Computed values

free-standing (001) slab of antipolar orthorhombic (Pbca) HfO<sub>2</sub> with 6 cation layers, hkl for a 10.0 × 5.2 × 5.0 Å cell, adsorbate-free, 2 Hf → La substitution + 1 O vacancy per 52 Å² cell, La in cation layer 1 from the surface by r2SCAN on r2SCAN+rVV10 geometries (remark: not checked against measurements) -> energy of solution of lanthanum from hexagonal La<sub>2</sub>O<sub>3</sub>, forming monoclinic HfO<sub>2</sub> -0.558 eV per La, change in vacuum-level discontinuity on dopant incorporation (surface near the dopants minus remote surface) -2.41 eV